Calculated properties

compound; space group; method; result
Tl₂PdF₄; C2/m; r2SCAN; formation energy -1.73 eV per atom
V₄MnRu; P4/mmm; r2SCAN; "permittivity at 633 nm (ε1) 8.5; permittivity at 633 nm (ε2) 35"
LaGa₂Al₂; P4/nmm; r2SCAN; "states at the Fermi level per eV per atom of its element (La 5d) 0.68; states at the Fermi level per eV per atom of its element (La 4f) 0.15; states at the Fermi level per eV per atom of its element (Ga 4s) 0.084; states at the Fermi level per eV per atom of its element (Ga 4p) 0.14; states at the Fermi level per eV per atom of its element (Al 3p) 0.16"
RaTe₂; I4/mcm; r2SCAN+rVV10 shifted to the HSE06 gap; "calculated onset above band gap 0.74 eV; onset of direct absorption at 10 per μm 2.37 eV; direct absorption at 589 nm 1.6 per μm; efficiency of an ideal solar cell 0.5 μm thick by direct absorption 12.5 %"